| formula | case | functional | remark | thermodynamic energy threshold E_thr at 0 K [eV] |
|---|---|---|---|---|
| gas-phase ion-pair formation e⁻ + BMe3(NHMe2) → BMe2(NHMe2)⁺ + CH3⁻ + e⁻ | - | ωB97M-V//ωB97X-D3(BJ) | not checked against measurements | 8.25 |
| the gas-phase ion-pair formation e⁻ + SiCl(NMe2)2 → SiCl(NMe2)⁻ + NMe2⁺ (rearranged) + e⁻ | - | PBE0-D3(BJ)//ωB97X-D3(BJ) | not checked against measurements | 7.54 |
| gas-phase ion-pair formation e⁻ + W(NtBu)(NMe2) → W(NtBu)⁻ + NMe2⁺ (rearranged) + e⁻ | - | PBE0-D3(BJ)//ωB97X-D3(BJ) | not checked against measurements; a ground state's spin is unsure | 8.85 |
| gas-phase dissociative ionization e⁻ + Mg(NEt2)(OH) → Mg(NEt2) + OH⁺ + 2 e⁻ | - | CCSD(T)//ωB97X-D3(BJ) | not checked against measurements | 17.74 |
| gas-phase dissociative electron attachment e⁻ + CoFCl(tmeda) → CoCl(tmeda) + F⁻ | tmeda: tetramethylethylenediamine | PBE0-D3(BJ)//ωB97X-D3(BJ) | not checked against measurements | 1.90 |
| gas-phase ion-pair formation e⁻ + Hf(vinyl)(NMe2)3 → Hf(NMe2)3⁺ + C2H3⁻ + e⁻ | - | r2SCAN-D4//ωB97X-D3(BJ) | not checked against measurements | 8.42 |
| ion-pair process e⁻ + Co(CO)2(NO)(OH2) → [Co(CO)2(NO)]⁻ + [H2O]⁺ + e⁻ (gas phase) | - | CCSD(T)//ωB97X-D3(BJ) | not checked against measurements; some of this molecule's thresholds have a large triples correction | 11.32 |
| the gas-phase ion-pair formation e⁻ + TeCl(NMe2) → TeCl⁻ + NMe2⁺ (rearranged) + e⁻ | - | r2SCAN-D4//ωB97X-D3(BJ) | not checked against measurements | 5.54 |
| gas-phase EI fragmentation pathway Cr(CO)4(PH3) + e⁻ → [Cr(CO)4]⁺ + PH3 + 2e⁻ | - | ωB97M-V//ωB97X-D3(BJ) | not checked against measurements; far from the other functionals; a ground state's spin is unsure | 7.53 |
| gas-phase ion-pair formation e⁻ + ScCl2(NMe2) → ScCl2⁻ + NMe2⁺ (rearranged) + e⁻ | - | r2SCAN-D4//ωB97X-D3(BJ) | not checked against measurements | 8.37 |
| gas-phase dissociative ionization e⁻ + Sc(NMe2)2(OH) → Sc(NMe2)(OH) + NMe2⁺ (rearranged) + 2 e⁻ | - | B2GP-PLYP-D3(BJ)//ωB97X-D3(BJ) | not checked against measurements | 9.51 |
| gas-phase ion-pair dissociation e⁻ + NbF4Cl → NbF4⁺ + Cl⁻ + e⁻ | - | CCSD(T)//ωB97X-D3(BJ) | not checked against measurements | 8.29 |
| gas-phase dissociative electron attachment e⁻ + LaCp2Br → LaCpBr⁻ + Cp | - | PBE0-D3(BJ)//ωB97X-D3(BJ) | not checked against measurements | 3.47 |
| gas-phase dissociative electron attachment e⁻ + YCl2(NMe2) → YCl(NMe2) + Cl⁻ | - | PBE0-D3(BJ)//ωB97X-D3(BJ) | not checked against measurements | 1.83 |
| gas-phase dissociative ionization e⁻ + PMe2(SiMe3) → PMe(SiMe3) + CH3⁺ + 2 e⁻ | - | B2GP-PLYP-D3(BJ)//ωB97X-D3(BJ) | not checked against measurements | 12.73 |
| gas-phase dissociative electron attachment e⁻ + SnCl3(NMe2) → SnCl2(NMe2) + Cl⁻ | - | CCSD(T)//ωB97X-D3(BJ) | not checked against measurements | -0.16 |
| gas-phase dissociative electron attachment e⁻ + WCl5(NHtBu) → WCl4(NHtBu) + Cl⁻ | - | B2GP-PLYP-D3(BJ)//ωB97X-D3(BJ) | not checked against measurements | -1.31 |
| gas-phase ion-pair formation e⁻ + Fe(CO)4(NMe3) → Fe(CO)4⁻ + NMe3⁺ + e⁻ | - | r2SCAN-D4//ωB97X-D3(BJ) | not checked against measurements; the double hybrid and the other functionals disagree | 6.16 |
| gas-phase dissociative electron attachment e⁻ + Y(NMe2)2(OH) → Y(NMe2)2 + OH⁻ | - | r2SCAN-D4//ωB97X-D3(BJ) | not checked against measurements | 3.58 |
| reaction W(PF3)4(g) + e⁻ → W(PF3)3(g) + PF3⁺(g) + 2e⁻ | - | PBE0-D3(BJ)//ωB97X-D3(BJ) | not checked against measurements | 13.08 |
| gas-phase dissociative electron attachment e⁻ + RuH(hfac)(CO)2 → Ru(hfac)(CO)2 + H⁻ | hfac: hexafluoroacetylacetonato | PBE0-D3(BJ)//ωB97X-D3(BJ) | not checked against measurements | 2.14 |
| gas-phase ion-pair formation e⁻ + Sc(NEtMe)2(OH) → Sc(NEtMe)2⁺ (rearranged) + OH⁻ + e⁻ | - | PBE0-D3(BJ)//ωB97X-D3(BJ) | not checked against measurements | 8.60 |
| the gas-phase dissociative ionization e⁻ + Cu(OH)(iPr-amd) → Cu(OH)⁺ + iPr-amd + 2 e⁻ | iPr-amd: N,N'-diisopropylacetamidinato | ωB97M-V//ωB97X-D3(BJ) | not checked against measurements | 11.98 |
| gas-phase dissociative ionization e⁻ + Sn(hmds)(OH) → Sn(hmds) + OH⁺ + 2 e⁻ | hmds: bis(trimethylsilyl)amido | r2SCAN-D4//ωB97X-D3(BJ) | not checked against measurements | 16.94 |
| gas-phase dissociative ionization e⁻ + Sb(OH)(OiPr)2 → Sb(OH)(OiPr) + OiPr⁺ (rearranged) + 2 e⁻ | - | r2SCAN-D4//ωB97X-D3(BJ) | not checked against measurements | 8.89 |
| gas-phase ion-pair formation e⁻ + Zr(OMe)4(PH3) → Zr(OMe)3(PH3)⁺ + OCH3⁻ + e⁻ | - | B2GP-PLYP-D3(BJ)//ωB97X-D3(BJ) | not checked against measurements | 7.81 |
| gas-phase ion-pair formation e⁻ + GeH3(OtBu) → GeH2(OtBu)⁺ + H⁻ + e⁻ | - | CCSD(T)//ωB97X-D3(BJ) | not checked against measurements | 9.75 |
| dissociative electron attachment to gas-phase SbH2(NiPr2) forming NiPr2⁻ and SbH2 | - | CCSD(T)//ωB97X-D3(BJ) | not checked against measurements | 1.17 |
| gas-phase dissociative electron attachment e⁻ + La(allyl)3 → La(allyl)2 + allyl⁻ | - | B2GP-PLYP-D3(BJ)//ωB97X-D3(BJ) | not checked against measurements | 2.65 |
| the gas-phase ion-pair formation e⁻ + TiF4(PH3) → TiF3(PH3)⁺ + F⁻ + e⁻ | - | CCSD(T)//ωB97X-D3(BJ) | not checked against measurements; some of this molecule's thresholds have a large triples correction | 9.52 |
| gas-phase ion-pair formation e⁻ + Nb(O)Et3 → Nb(O)Et2⁺ + C2H5⁻ + e⁻ | - | PBE0-D3(BJ)//ωB97X-D3(BJ) | not checked against measurements | 9.36 |
| process e⁻ + MoCl4(OH) → MoCl4⁻ + OH (DEA, gas phase) | - | CCSD(T)//ωB97X-D3(BJ) | not checked against measurements; a large triples correction | -0.26 |